Simulation summary

According to DD-r2SCANH, monoclinic MgP4 (P2_1/c) has a calculated band gap of 1.29 eV.
According to r2SCAN+rVV10, orthorhombic ordered SnTe0.5Se0.5 (Pmn2_1) has a calculated band gap of 0.54 eV.